* C11H7ClFN3O (P-1): r2SCAN+SOC SOC-induced valence-band spin splitting 0.00 meV, spin-splitting parameter α of the valence band 0.00 eV Å, conduction-band spin splitting 0.00 meV, spin-splitting parameter α of the conduction band 0.00 eV Å